{"formula": "a-InGaZnO4 (low density, 5.24 g/cc)", "case": "O atom (bonded to 1 In and 2 Ga; 3.73 Å from the defect) at an O vacancy holding one H (charge -1; as H on metal; the missing O was bonded to 1 In and 2 Zn; nearest metals In at 1.7 Å, Zn at 1.8 Å, Zn at 1.9 Å, Zn at 2.5 Å and Zn at 3.2 Å)", "xc": "HSE06 on r2SCAN geometries", "remark": "such values missed their lab check; a learned potential made the glass; metals trap two of the electrons, and in HSE06 such forms are almost never as stable as charge +1", "C_Q (e²qQ/h) of ¹⁷O [MHz]": -5.20}
{"formula": "clean TiN(100)", "case": "C atom (bonded to 2 H, O and C) of intact adsorbed SiMe3(OEt), coverage 0.86 × 10¹⁴ cm⁻²", "xc": "PBEsol ΔSCF on r2SCAN+rVV10 geometries", "remark": "not checked against measurements; the hole is probably overscreened in this small cell", "core-level C 1s binding-energy shift (relative to C bonded to 2 H, O and C in gaseous SiMe3(OEt), after adding the adsorbate-free surface's work function) [eV]": -1.34}
{"formula": "unsupported (111) nanosheet comprising 5 cationic layers of orthorhombic Pca21-ZrO2", "case": "P ∥ c, OH⁻(ads) on the P+ face and H⁺(ads) on the P− face, 1 of each per 46 Å² cell", "xc": "r2SCAN+rVV10", "remark": "not checked against measurements", "longitudinal surface stress along the 7.17 Å edge of the surface cell (negative if compressive) [N/m]": 5.05, "surface stress τ transverse to the 7.17 Å unit-cell edge (τ > 0 tensile) [N/m]": 2.72, "surface shear stress magnitude along the 7.17 Å cell vector [N/m]": 0.12}
{"formula": "C", "sg": "Fd-3m", "case": "Cu on C's site, charge +1, spin 1, about C3v symmetry, nucleus: Cu with 7 C at 1.79 to 2.48 Å, part of the defect and with the most spin", "xc": "r2SCAN on HSE06 geometries", "remark": "transition-metal guests' couplings missed their lab check; the orbital term is left out, and may be large", "dipolar ⁶³Cu hyperfine coupling A_dip (A∥ = A_iso + 2A_dip) [MHz]": -82.7}
{"formula": "process PdO(OH)(g) + e⁻ → Pd(OH)(g) + O⁺(g) + 2e⁻", "xc": "CCSD(T)//ωB97X-D3(BJ)", "remark": "not checked against measurements", "thermochemical threshold at 0 K [eV]": 16.34}
{"formula": "bare α-Al2O3(0001)", "case": "In atom (in CH3In; bonded to C, and to 3 O of the surface) of reacted InMe3 (split into CH3In (on O) and 2 × CH3 (on Al)), coverage 0.73 per nm²", "xc": "HSE06 ΔSCF on r2SCAN+rVV10 geometries", "remark": "not checked against measurements; other products may be lower", "indium 3d5/2 core-electron binding energy relative to that of In bonded to 3 C in an isolated In(CH₃)₃ molecule [eV]": -0.18}
{"formula": "rutile TiO2", "case": "(101) film at 0% biaxial strain, space group P42/mnm", "xc": "HSE06 on r2SCAN+rVV10 geometries", "remark": "not checked against measurements", "calculated band-gap energy [eV]": 3.40}
{"formula": "β-ZrF4 (-111) surface", "case": "reaction Zr* + F* + Sn(acac)2(g) → Zr(acac)* + SnF(acac)(g) at a top Zr atom (originally bonded to 6 F), surface area of 1.80 nm² per cell", "xc": "rev-vdW-DF2//r2SCAN+rVV10", "remark": "not checked against measurements", "reaction energy of ligand uptake [eV]": -0.51}
{"formula": "a free-standing (010) film of 6 cation layers cut from polar orthorhombic (Pca21) Hf0.5Zr0.5O2", "case": "polar axis c, Hf and Zr in alternate planes, with 1 × (O added as a peroxide) on each face per 27 Å² cell", "xc": "r2SCAN+rVV10", "remark": "not checked against measurements", "mean bond length of peroxide O bound to 2 cations (at the face with the lower vacuum level) [Å]": 2.23, "mean Bader charge of peroxide O bound to 2 cations (at the face with the lower vacuum level) [e]": -0.69}
{"formula": "*Al(CH3)Cl2 → *Al(CH3)Cl + *Cl over Mo(321)", "xc": "r2SCAN+rVV10//rev-vdW-DF2", "remark": "the same calculation in rev-vdW-DF2 missed its lab check; the saddle is mainly another motion than the bond's breaking; further bonds break past the saddle", "intrinsic activation energy of the surface step, from the adsorbed reactant [eV]": 0.04, "Ea,app (from the gas-phase reactant) [eV]": -3.45}
{"formula": "the aqueous cleavage of the Si-O bond of SiF3-OSi(NH2)3 (a cluster model of silicon oxynitride) by HF with H3O⁺", "case": "3 further explicit waters, etchant at 1 mol/L, its parts already together, associative path", "xc": "LC-ωPBE-D3(BJ)/SMD//B3LYP-D4", "remark": "this method missed its lab check", "ΔG‡(25 °C, largest rise from reactants or any earlier minimum) [kJ/mol]": 40.9, "common logarithm of the transition-state theory (TST) rate per bond per second with 1 molar pre-associated etchant at 25 °C": 5.6}
{"formula": "CH3C(CH3)N* → CH3C(CH2)N* + H* on the Al-terminated Al3Ta(110) surface", "xc": "r2SCAN+rVV10//rev-vdW-DF2", "remark": "the same calculation in rev-vdW-DF2 missed its lab check", "intrinsic activation energy of the surface step, from the adsorbed reactant [eV]": 1.18}
{"formula": "Si(100) 2×1 with both atoms of every dimer bearing one H", "case": "etch step (*Ge)2(*SiH)SiH + HCl(g) → (*Ge)2SiHCl + *SiH2 (HCl breaking the Si-Si dimer bond; Ge in place of two of the site's Si neighbours), surface area of 1.18 nm² per cell", "xc": "HSE06-D3(BJ)//r2SCAN+rVV10", "remark": "not checked against measurements", "reactant adsorption energy before reaction (negative means binding) [eV]": -0.18, "reaction energy referenced to the separated reactants [eV]": -0.96}
{"formula": "α-cristobalite SiO2(101) with 4.9 single silanols per nm²", "case": "O atom (in C4H11O2Si; bonded to H and Si; accepting an H bond from O, donating an H bond to O) of the adsorbed product of the step O-Si(nPr)(OMe)2* + H2O → O-Si(nPr)(OH)(OMe)* + MeOH (earlier: Si(nPr)(OMe)3 binds at O-H and loses OMe as MeOH), coverage 0.61 per nm²", "xc": "HSE06 ΔSCF on r2SCAN+rVV10 geometries", "remark": "its lab check passed, but had no case like this; the product may have lower forms", "O 1s BE (vs. E_vac of the adsorbate-free surface, one-point calibration to experiment) [eV]": 538.31, "binding energy offset of the oxygen 1s photoemission peak from the substrate's own peak [eV]": 0.36}
{"formula": "SnCl2⁻ formation from gaseous SnCl2(NH3) by electron-induced dipolar dissociation with loss of NH3⁺", "xc": "ωB97M-V//ωB97X-D3(BJ)", "remark": "not checked against measurements", "thermochemical threshold at 0 K [eV]": 9.43}
{"formula": "excess Rh atom in non-crystalline Ir45Ta55", "case": "relaxed from the largest voids, site-averaged", "xc": "r2SCAN meta-GGA", "remark": "a learned potential made the glass", "q_Bader(Rh) at the energy minimum [e]": -0.93, "volume assigned to rhodium at rest by Bader partitioning of the charge density [Å^3]": 17.0, "local moment on the Rh atom at its resting site [μB]": 0.0, "nearest-neighbor distance of Rh in the relaxed structure [Å]": 2.49}
{"formula": "aqueous equilibrium [Sc(H2O)7]³⁺ + Cl⁻ ⇌ [ScCl(H2O)7]²⁺", "xc": "ωB97M-V/SMD//B3LYP-D4 with 12 explicit outer waters plus a DLPNO-CCSD(T) correction found without them", "remark": "the same calculation in ωB97M-V/SMD missed its lab check; the method's mean absolute error on like measurements is 2.3 log units", "log10 of the stability constant at 25 °C": -3.2}
{"formula": "H loss from SiHN(C(CH3)(NCH3))(CH3)* to give SiN(C(CH3)(NCH3))(CH3)* + H* on the Cu(111) facet", "xc": "optB88-vdW//rev-vdW-DF2", "remark": "the same calculation in rev-vdW-DF2 missed its lab check", "intrinsic activation energy of the surface step, from the adsorbed reactant [eV]": 0.51}
{"formula": "sulfur-doped InP (F-43m) with a dopant concentration of 3.1×10²⁰ atoms/cm³ (1.56% of the phosphorus replaced)", "case": "neutral dopants in a periodic supercell, lattice constants fixed at the undoped r2SCAN+rVV10 values, without SOC", "xc": "LAK on r2SCAN geometries", "remark": "not checked against measurements", "electron Fermi energy (EF − Ec) from the unperturbed host band structure at the same carrier concentration [eV]": 0.729, "rigid-band density of states at the Fermi level of the undoped host at the same electron concentration [per eV per cm³]": 2.4e+21}
{"formula": "gaseous BBr", "case": "name: boron monobromide", "xc": "ωB97M-V//ωB97X-D3(BJ)", "B 2p component of the MO hosting the attached electron after geometry relaxation of the anion [%]": 88, "Br 4p component of the MO hosting the attached electron after geometry relaxation of the anion [%]": 8, "rms radius of the added electron's orbital at the anion equilibrium geometry [Å]": 2.0}
{"formula": "S at the asymmetric 61.9° grain boundary (1 -5 5)/(-7 -1 1) (Σ17) in fluorite CoSi2", "case": "lowest arrangement found, 3.96 solute atoms per nm²", "xc": "RPBE", "remark": "not checked against measurements; the solute changed the boundary's structure", "average segregation energy per solute atom relative to the most stable site in bulk CoSi2 (negative if bound) [eV]": -3.10}
{"formula": "gaseous Ca(dmap)2", "case": "dmap: 1-dimethylamino-2-propoxo", "xc": "PBE0-D3(BJ)", "μ [D]": 4.13, "E_HOMO [eV]": -5.83, "calculated H-L gap [eV]": 5.36, "ZPVE [kJ/mol]": 898.5, "absolute entropy at 298 K (standard state) [J/(mol K)]": 603, "harmonic wavenumber of the most intense infrared absorption [cm^-1]": 2988}
{"formula": "Hf0.5Zr0.5O2 with the monoclinic P21/c structure, Mg acceptors on 3.12% of the cation sublattice, O-site vacancies (1.56%) providing charge compensation", "case": "coherent with the (001) plane of the polar phase at +1% biaxial strain, in its own most stable orientation, one SQS supercell (Zr16Hf15MgO63)", "xc": "DFT-LDA", "remark": "not checked against measurements", "calculated band-gap energy (counting any defect levels) [eV]": 3.76}
{"formula": "180° domain wall on the (110) plane of Pca2_1 Hf0.5Zr0.5O2", "case": "with the tetragonal pattern reversed and the polar layers in register, cations ordered in planes that alternate along b", "xc": "r2SCAN+rVV10", "average hafnium bond length within a domain [Å]": 2.144, "average zirconium bond length within a domain [Å]": 2.160, "average length of the bonds formed by Hf at the domain boundary [Å]": 2.144, "average length of the bonds formed by Zr at the domain boundary [Å]": 2.161, "mean bond length of Hf at the moving wall's transition state [Å]": 2.140, "mean bond length of Zr at the moving wall's transition state [Å]": 2.163}